LDA gives neutral Si on the Mo site (Si_Mo) (6-fold site) in Mo10Si5P (C2) (cell size N_atoms = 32) a density of states within about 0.4 eV of the Fermi level of 0.722 states/eV per atom.